Task: estimate the r2SCAN with spin–orbit coupling result for LiBeSb [P63mc, No. 186].
Answer: energy separation between the VBM and the split-off band 0.72 eV, spin splitting ΔEVB 17 meV, valence-band spin-splitting constant 0.40 eV Å, CB spin splitting 0.00 meV and linear spin-splitting coefficient of the conduction band 0.12 eV Å

Task: estimate the r2SCAN+rVV10 result for SrSnSe3 [Pnma, No. 62].
Answer: stiffness coefficient c44 30.8 GPa, stiffness coefficient c55 26.2 GPa and stiffness coefficient c66 35.3 GPa

Q: What does r2SCAN+rVV10 give for K2Bi2SnS6 [C2/m, No. 12]?
A: The cell volume per atom is 27.7 Å³ per atom.

Task: estimate the r2SCAN meta-GGA result for Sc3Zr2Ag3 [Immm].
Answer: shortest Sc–Ag bond length 2.90 angstrom and shortest Zr–Ag bond length 2.96 angstrom

Task: estimate the r2SCAN meta-GGA result for Ce2NiB10 [Pbam, No. 55].
Answer: ħω_p 2.46 eV, root mean square (RMS) electron velocity on the Fermi surface 2.30 ×10⁵ m/s, ρ0λ product 23.2 ×10⁻¹⁶ Ω m², min. plasma freq. 2.05 eV, maximum Drude plasma frequency 2.76 eV and ρλ along the most favorable axis 18.3 ×10⁻¹⁶ Ω m²

Task: estimate the r2SCAN+U result for KGaUCl6 [P-31c, No. 163].
Answer: electric field gradient (EFG) Vzz at potassium nuclei 0.41 ×10²¹ V/m², ηQ(K) 0.00, size of the K NMR quadrupolar coupling CQ 0.599 MHz, K NQR frequency ν_NQR (highest line) 0.300 MHz, electric field gradient (EFG) Vzz at gallium nuclei 0.76 ×10²¹ V/m² and ηQ(Ga) 0.00

Task: estimate the r2SCAN meta-GGA result for SrNbGe3 [P63/mmc].
Answer: avg. Im ε_inter for λ from 800 to 2500 nm 24

Q: What does r2SCAN meta-GGA give for HfTiMnCo [P4mm]?
A: The electric field gradient (EFG) Vzz at hafnium nuclei is 0.94 ×10²¹ V/m², the ηQ(Hf) is 0.00, the size of the Hf NMR quadrupolar coupling CQ is 76.4 MHz, the Hf NQR frequency ν_NQR (highest line) is 16.4 MHz, the electric field gradient (EFG) Vzz at titanium nuclei is 0.91 ×10²¹ V/m² and the ηQ(Ti) is 0.00.